Calculations on an individual Bi atom on the (110) surface of Rh with transition-state theory on r2SCAN+rVV10 with PBEsol's prefactor (remark: this method missed its lab check on barriers; the slab's magnetism may be an artefact) yield a per-path rate constant for hopping in the direction with the second-lowest barrier at 25 °C of 3.5e-11 s⁻¹, a per-path rate constant for hopping in the direction with the second-lowest barrier at 100 °C of 1.2e-06 s⁻¹, a per-path rate constant for hopping in the direction with the second-lowest barrier at 250 °C of 0.18 s⁻¹ and a per-path rate constant for hopping in the direction with the second-lowest barrier at 400 °C of 140 s⁻¹.
Calculations on a single Fe adatom on uncoated AlN(101̄0) with transition-state theory on rev-vdW-DF2 with r2SCAN+rVV10's prefactor (remark: the same calculation in r2SCAN+rVV10 missed its lab check on barriers) yield a per-path rate constant for hopping in the direction with the second-lowest barrier at 25 °C of 1.6e-08 s⁻¹, a per-path rate constant for hopping in the direction with the second-lowest barrier at 100 °C of 0.00022 s⁻¹, a per-path rate constant for hopping in the direction with the second-lowest barrier at 250 °C of 11 s⁻¹ and a per-path rate constant for hopping in the direction with the second-lowest barrier at 400 °C of 4700 s⁻¹.